Calculated properties

Q: What does revPBE give for the (10-10) facet of Ag1 Au1 (R-3m) (slab thickness = 5.9 Å)?
A: The E_vac − EF is 4.63 eV.

Task: estimate the DFT-PBEsol result for the (100) surface of InGaSb2 (Pmn21) (4.5 Å film).
Answer: EA 3.86 eV

Task: estimate the DFT-PBEsol result for a freestanding sheet of Ge3 Se4 Sn1.
Answer: E_mix (reference: GeSe and SnSe sheets of the same type) 12.49 meV/atom

Task: estimate the HSEsol result for the (0 1 0) facet of BiSb (bismuth antimonide) (P2_1/m) (slab thickness = 6.7 Å).
Answer: calculated minimum direct energy gap 0.853 eV

Task: estimate the DFT-PBEsol result for Hf1 Se8 Sn2 Zr1 (C2).
Answer: cell volume per atom 30.1 Å³ per atom

Q: What does rSCAN give for a neutral O interstitial in wurtzite MgO (P63mc) (48-atom cell)?
A: The calculated largest spacing between adjacent energy levels near the Fermi level is 4.109 eV and the calculated energy gap between occupied and unoccupied states is 4.109 eV.
Measurements on undoped MgO (phase not stated) find a band gap of 7.8 eV (bulk value, approximate).

Q: What does DFT (LDA) give for a freestanding sheet of Hf1 S1 Se1 (P3m1) (1-layer slab)?
A: The calculated energy gap is 0.54 eV.

Task: estimate the DFT-PBE result for Cd1 O4 Sc2 (R3m) (remark: doubtful: it includes the strain energy of another functional's geometry).
Answer: heat of formation -2.73 eV per atom

Task: estimate the PET-OMAD-S (machine-learned potential) result for the (11-20) facet of beta-copper monochloride (slab thickness = 5.6 Å).
Answer: surface energy -0.02 J m⁻²

Q: What does DFT (r2SCAN) give for the (100) surface of Li2MgZrO4 (I-4m2) (4.2 Å film)?
A: The ionization energy is 5.54 eV.

Task: estimate the DFT-PBEsol result for the neutral point defect Va_In (site 3 of 4) in As1 In4 P3 (R3m) (+1% biaxial strain in the (0001) plane (cubic {111}), 32-atom supercell, referenced to the pure elements).
Answer: ΔEf 3.95 eV

Q: What does DFT-PBEsol give for Ga1 Hf2 Sb3 (P-4m2)?
A: The mean density of states in a window of roughly ±0.4 eV centred on EF is 0.366 states/eV per atom.

Task: estimate the PET-MAD-S 1.6+D3(BJ) (machine-learned potential) result for a sheet of Sb2SSeTe (R3m) (1 layer).
Answer: cleaving energy 0.36 J m⁻²

Task: estimate the r2SCAN+rVV10 result for a freestanding sheet of Sb2Te3 (antimony tritelluride) (R-3m) (2-layer-thick film).
Answer: ionization energy 4.73 eV

Q: What does MACE-MPA-0 (machine-learned potential) give for a neutral C interstitial in Hf4ZrN5 (R-3m) (30-atom cell, from the pure elements)?
A: The ΔEf is 3.95 eV.

Task: estimate the DFT-PBEsol result for the (0001) surface of ilmenite-type ZnTiO3 (R-3) (4.6 Å film).
Answer: mean nearest-neighbour (NN) spacing 1.880 Å, z_max − z_min of the slab's atomic positions 2.881 Å and shortest nearest-neighbor distance 1.871 Å

Q: What does DFT (LDA) give for the point defect Ga_Co in Al10 Co1 Mo1 (R-3) (1 of 4 replaced)?
A: The ΔE_sub is 1.67 eV.

Task: estimate the r2SCAN+rVV10 result for Fe1 Se4 Ta1 (Cm).
Answer: mean density of states in a window of roughly ±0.2 eV centred on EF 0.244 states/eV per atom

Q: What does DFT (LDA) give for Cd1 Cs2 O6 S1 Se1 (R3m) (remark: doubtful: it includes the strain energy of another functional's geometry)?
A: The heat of formation is -1.65 eV per atom.

Q: What does DFT-PBEsol give for the (1 1 0) facet of In1 N4 Sc3 (P4/mmm) (slab thickness = 6.8 Å)?
A: The mean nearest-neighbour (NN) spacing is 2.195 Å, the z_max − z_min of the slab's atomic positions is 4.616 Å and the shortest nearest-neighbor distance is 2.151 Å.

Q: What does MACE-MPA-0+D3(BJ) (machine-learned potential) give for the neutral point defect Cd_Te (site 2 of 2) in Cd2 Se1 Te1 (R3m) (pure-element reservoirs, 32-atom supercell)?
A: The ΔEf is 2.36 eV.

Q: What does r2SCAN+rVV10 give for F substituting for O (next to 1 Zr) in Pb2ZrTiO6 (P4mm) (1 in 18) (remark: doubtful: it includes the strain energy of another functional's geometry)?
A: The ΔE_sub is 0.42 eV.

Task: estimate the DFT-PBEsol result for Pb3S2Se (P-3m1).
Answer: calculated energy gap between occupied and unoccupied states 0.180 eV

Q: What does PET-OMat-S (machine-learned potential) give for Bi2 Ni3 Sn2 (C2/m)?
A: The heat of formation is -0.08 eV per atom.